DFT results

The point defect V_Cd[0] in Cd1 Cu2 Yb5 (I4/mcm) (32-atom simulation cell, with respect to the elemental phases) was studied in PET-OMat-S (machine-learned potential) (remark: doubtful: it relaxed to a cell whose proportions differ from the given one's by over 8%), where its formation energy equals 1.77 eV.
Within hybrid DFT (HSE06), the point defect V_Mg[0] in Be2 Mg1 N2 (P-3m1) (45-atom simulation cell, with respect to the elemental phases) (remark: doubtful: it includes the strain energy of another functional's geometry) is found to have a formation energy of 6.47 eV.
Within DFT-PBEsol, a neutral Sc vacancy in YSc2In3N6 (P4/mmm) (48-atom cell, from the pure elements) is found to have a formation energy of 8.38 eV.
Within hybrid DFT (HSE06), the point defect Vac_Cr[0] (site 1 of 3) in Al1 Cr7 Ta3 V1 (P3m1) (36-atom simulation cell, with respect to the elemental phases) (remark: doubtful: it includes the strain energy of another functional's geometry) is found to have a formation energy of 1.94 eV.
Within rVV10, the point defect Sb_i[0] in Cs1 K1 Sb3 (Fmmm) (30-atom simulation cell, with respect to the elemental phases) (remark: doubtful: it includes the strain energy of another functional's geometry) is found to have a formation energy of 0.66 eV.
Within DFT-PBEsol, the point defect V_La[0] in Ba1 Cu4 Fe1 La4 O13 (P4/m) (46-atom simulation cell, with respect to the elemental phases) is found to have a formation energy of 8.97 eV.
Within OFR2, the point defect Si_Te[0] (next to 2 Cu and 2 Si) in Cu2 Si1 Te3 (Cm) (30-atom simulation cell, with respect to the elemental phases) (remark: doubtful: it includes the strain energy of another functional's geometry) is found to have a formation energy of 1.06 eV.
The point defect O_i[0] in Ba3 Cl1 In1 S4 (I4/mcm) (36-atom simulation cell, with respect to the elemental phases) was studied in DFT-PBEsol, where its formation energy equals -0.96 eV.
The point defect Au_Ag[0] (site 3 of 7) in Ag7 Au3 In2 (P3m1) (48-atom simulation cell, with respect to the elemental phases) was studied in DFT (r2SCAN), where its formation energy equals -0.20 eV.
The point defect V_Nb[0] (site 4 of 5) in Al1 Nb14 Ti1 (P4/mmm) (32-atom simulation cell, with respect to the elemental phases) was studied in DFT (r2SCAN), where its formation energy equals 2.03 eV.
The point defect V_Ga[0] (site 5 of 5) in ordered In0.375Ga0.625Se0.75S0.25 (P3m1) (48-atom simulation cell, with respect to the elemental phases) was studied in PET-OMAD-S+D3(BJ) (machine-learned potential), where its formation energy equals 2.37 eV.
Within DFT (r2SCAN), the point defect V_C[0] (site 1 of 2) in C3 Hf4 S1 (P6_3/mmc) (48-atom simulation cell, with respect to the elemental phases) is found to have a formation energy of 2.02 eV.
The point defect Sc_Zn[0] (site 3 of 3) in Ag1 Sc4 Zn5 (P4/mmm) (40-atom simulation cell, with respect to the elemental phases) was studied in DFT (r2SCAN), where its formation energy equals 1.88 eV.
The point defect V_Sr[0] in Ir1 Si1 Sr1 (P4/nmm) (24-atom simulation cell, with respect to the elemental phases) was studied in PET-OMat-S (machine-learned potential), where its formation energy equals 1.78 eV.
A neutral As-on-Se antisite in a sheet of Te2As2Se (60-atom cell, from the pure elements) was studied in PET-OMAD-S (machine-learned potential), where its formation energy equals 0.75 eV.
Within DFT-PBEsol, the point defect Cd_Zn[0] (site 3 of 5) in ordered Mg0.25Cd0.125Zn0.625O (P3m1) (64-atom simulation cell, with respect to the elemental phases) is found to have a formation energy of 1.09 eV.
Within vdW-DF2, the point defect V_As[0] (site 2 of 2) in As3 S1 Sn4 (Cmmm) (32-atom simulation cell, with respect to the elemental phases) (remark: doubtful: it includes the strain energy of another functional's geometry) is found to have a formation energy of -0.10 eV.
The point defect O_i[0] in double perovskite Sr2CoNbO6 (Fm-3m) (40-atom simulation cell, with respect to the elemental phases) was studied in BLYP (remark: doubtful: it includes the strain energy of another functional's geometry), where its formation energy equals 2.55 eV.
Within DFT (r2SCAN), the point defect V_As[0] (next to 4 Ga) in Al1 As2 Ga5 Sb4 (Cm) (36-atom simulation cell, with respect to the elemental phases) (remark: doubtful: a label or description may not fit the structure that was computed) is found to have a formation energy of 2.91 eV.
Within DFT (r2SCAN), the point defect V_Sn[0] in In1 Ni3 Se2 Sn1 (R-3m) (28-atom simulation cell, with respect to the elemental phases) is found to have a formation energy of 1.22 eV.
The point defect V_Ni[0] (site 2 of 2) in In1 Ni6 Sn1 (P-6m2) (24-atom simulation cell, with respect to the elemental phases) was studied in hybrid DFT (HSE06) (remark: doubtful: it includes the strain energy of another functional's geometry), where its formation energy equals 0.80 eV.
The point defect V_Na[0] (site 1 of 2) in sodium hexafluorogallate (R-3) (30-atom simulation cell, with respect to the elemental phases) was studied in DFT-PBEsol, where its formation energy equals 6.34 eV.
Within r2SCAN+SOC, a neutral Nb vacancy (next to 8 Nb) in TaNb8 (I4/mmm) (27-atom cell, Ta-rich) is found to have a formation energy of 2.95 eV.
Within rVV10, a neutral Al vacancy (12-fold site) in TiRhAl5 (P4/mmm) (28-atom cell, from the pure elements) (remark: doubtful: it includes the strain energy of another functional's geometry) is found to have a formation energy of 1.47 eV.